Computed values

Formula, System, Theory, Energy of mixing from Pd2TeSe3 and Pd2TeS3 as such sheets [meV/atom]
Pd2TeSe2S, sheet, PBE, 8.612